| formula | space group | case | theory | ionization potential [eV] |
|---|---|---|---|---|
| SnHfO4 | P2/c, No. 13 | (11-1)-oriented surface | r2SCAN meta-GGA | 7.20 |